Formula  Case  Functional  Remark  Adsorption energy (negative if bound) [eV]
SiH4/hydroxylated α-Al2O3(0001), bridging OH density 15.3 nm⁻²  molecularly adsorbed at 0.73 per nm²  ωB97M-V//r2SCAN+rVV10  not checked against measurements  -0.34
CF3 adsorbed on α-cristobalite SiO2(101) with 4.9 single silanols per nm²  coverage 0.61 per nm², intact  ωB97M-V//r2SCAN+rVV10  the same calculation in r2SCAN+rVV10 missed its lab check; at best metastable, as a reacted form is lower in r2SCAN+rVV10  -0.25